NbO2 in Fm-3m, cubic; DFT-r2SCAN; density of states within about 0.2 eV of the Fermi level 1.075 states/eV per atom; mean Fermi velocity 2.034 10⁵ m/s
In2BP2As in P3m1, trigonal; DFT-PBEsol; volume 21 Å³/atom
B20 RuSi, -0.75% equibiaxial strain in (110); DFT-PBE (remark: doubtful: the gap is so narrow that the bands may be inverted); hole mass (harmonic mean over directions) 1.193 m_e
PdPtGeSi in Pmn2_1, orthorhombic, uniaxial strain ∥ [001]: -1%; DFT-PBEsol; longest distance from Pd to its first shell of neighbours 3.074 Å; mean transverse strain 0.365 %
Mg2SnSiN4 in I-4; GLLB-SC; mean electron effective mass 0.30 m_e
θ-Al2O3, -4.5% equibiaxial strain in (001); DFT-r2SCAN; computed band gap 6.0 eV; vs measured: unstrained Al2O3 (θ, C2/m): band gap 7.4 eV
Pb5SeTe4 in R-3m, -4.5% uniaxial strain along [11-20], other dimensions held; DFT-PBEsol; energy relative to the unstrained cell 18.53 meV/atom; uniaxial stress, positive in tension -4.240 GPa
GaAl2P2Sb in P3m1; DFT (LDA); shear modulus (Hill average) 37.93 GPa; Young's modulus (Hill average) 96.90 GPa; elastic constant C11 125.5 GPa; elastic constant C12 46.84 GPa; elastic constant C13 39.35 GPa; elastic constant C33 151.7 GPa
TiSn3O8 in Immm, -3% uniaxial strain along [100]; PET-MAD-S 1.6 (machine-learned potential); volume 12 Å³/atom
Ba3CoSi2O8 in P-3m1; DFT-r2SCAN; largest spin moment on one atom 2.730 μB
Ga4In3P7 in R3m, rhombohedral, -3% equibiaxial strain in (0001); DFT-PBEsol; lattice constant a 3.856 Å; lattice constant c 69.60 Å; density 4.670 g/cm³; mean distance to the nearest neighbour 2.379 Å; shortest distance from P to its first shell of neighbours 2.336 Å; longest distance from P to its first shell of neighbours 2.530 Å
SnTiTe4 in P3m1, trigonal; DFT (LDA) (remark: doubtful: it includes the strain energy of another functional's geometry); formation energy -0.3 eV/atom
MoNbV2O8 in Pm, monoclinic; DFT-r2SCAN; net magnetic moment 0.3 μB/atom
CdAg3 in P6_3/mmc, hexagonal; DFT-PBEsol; lattice constant a 5.801 Å; lattice constant c 4.753 Å; density 10.45 g/cm³; mean distance to the nearest neighbour 2.883 Å; shortest distance from Cd to its first shell of neighbours 2.901 Å; longest distance from Cd to its first shell of neighbours 2.915 Å
Sb4S3SeTe2, sheet, +4% uniaxial strain along a shortest lattice vector, other dimensions held; DFT-HSE06 (remark: doubtful); ionization energy 5.6 eV
Ge5SSe2Te2 in P1, triclinic, 40% unlike-species pairs, Cm ordering; DFT-PBEsol; energy relative to the Cm order with 0% unlike pairs 2.686 meV/atom
Ti3SrBa2O9 in Amm2, orthorhombic; DFT-r2SCAN (remark: doubtful); hole mass (harmonic mean over directions) 1.226 m_e
Pb2HgSn2Te5 in P4mm, at 1 GPa; DFT-r2SCAN; volume 31 Å³/atom
glaserite-type NaK3Se2O8 in P-3m1, trigonal, uniaxial strain ∥ [1-100]: -3%; DFT-r2SCAN; energy relative to the unstrained cell 2.605 meV/atom; uniaxial stress, positive in tension -1.795 GPa
cubic TiSrO3 in Pm-3m, cubic, starting symmetry: Pmmm; LDA+U (remark: doubtful: it includes the strain energy of another functional's geometry); energy relative to the Pm-3m structure -0.02 meV/atom
NbTaZrN3 in Amm2, orthorhombic, uniaxial strain ∥ [100]: -0.75%; DFT-PBEsol; density of states within about 0.4 eV of the Fermi level 0.322 states/eV per atom; energy relative to the unstrained cell 1.139 meV/atom; uniaxial stress, positive in tension -4.031 GPa
Tl8C4Te2SeS in R3m, rhombohedral, -1% equibiaxial strain in (11-20); DFT-PBEsol; lattice constant a 4.000 Å; lattice constant c 84.73 Å; density 8.613 g/cm³; mean distance to the nearest neighbour 2.394 Å; shortest distance from S to its first shell of neighbours 2.636 Å; longest distance from S to its first shell of neighbours 2.781 Å
GaS in P6_3mc, hexagonal; DFT (LDA) (remark: doubtful: it includes the strain energy of another functional's geometry); formation energy -0.8 eV/atom; vs measured: GaS (P63/mmc): formation enthalpy -209.3 kJ/mol (298 K)
CrNbO4 in Imm2; DFT-PBE; mean electron effective mass 1.62 m_e